r²SCAN+rVV10 gives Y₃AlTe₆ (space group Cmc2₁, No. 36) a volume per atom of 32.3 Å^3/atom.
hybrid DFT (HSE06) gives Pb₂TiGeO₆ (space group P4mm, No. 99) a computed minimum vertical gap between the valence and conduction bands of 2.95 eV, a ρ of 7.88 g cm⁻³ and an E_compound − E_competing phases of 99 meV/atom.
hybrid DFT (HSE06) predicts that NaGa₃N₃H (space group P3m1, No. 156) (temperature: 300) has a lattice thermal conductivity along the most conductive direction at 300 K from the Boltzmann transport equation with HSE06 of 44.58 W/m-K, an average isotopically pure lattice thermal conductivity at 300 K (BTE, HSE06) of 33.39 W/m-K, a 4ph share of the total scattering rate of heat-carrying phonons at 300 K (HSE06 phonon BTE) of 10.2 %, a phonon mean free path at 50% cumulative lattice thermal conductivity at 300 K (BTE, HSE06) of 57.0 nm, a lattice contribution to the a-axis thermal conductivity at 300 K (HSE06 + BTE) of 44.58 W/m-K and a HSE06-BTE κ_l ∥ b at 300 K of 44.58 W/m-K.
r²SCAN+U predicts that GaCrVO₄Cl (space group P1̄, No. 2) has a maximum magnetic moment on an individual atom of 2.38 μB, a saturation magnetisation μ_0M_s of 0.00 T and an E(lowest non-FM order) − E(FM) of -1 meV per magnetic atom.
r²SCAN's bands fitted to HSE06's (with spin-orbit coupling) gives CdZnSb₄ (space group P2₁2₁2₁, No. 19) (temperature: 600, bands: hse06, doping: 19) a signed HSE06+SOC energy gap of the underlying bands (negative = overlap) of 1.10 eV.
r²SCANh gives KHI2 (space group I4/mcm) a magnetic moment per atom of 0.00 Bohr magnetons per atom.
DFT (r2SCAN) gives an AgAlSi₂AsP₃(11̄0) slab (space group P1, No. 1) (remark: may be polar) a surface energy per unit area of 0.86 J/m^2.
r²SCAN+rVV10, for the best-conducting or the mean polarisation predicts that Sn₃S₄ (space group Pm3̄m, No. 221) (remark: above a zero of ε1 at 1.84 eV that is too damped to count) has a lowest plasmon energy (best-conducting or mean polarization) of 17.31 eV.